1. loss of Cl⁻ from ScOCl on gas-phase electron attachment to leave neutral ScO: CCSD(T)//ωB97X-D3(BJ) (remark: not checked against measurements) thermochemical threshold energy at 0 K 1.23 eV
2. gas-phase ion-pair formation e⁻ + CuMe2 → CuMe⁺ + CH3⁻ + e⁻: CCSD(T)//ωB97X-D3(BJ) (remark: not checked against measurements) thermochemical threshold energy at 0 K 9.70 eV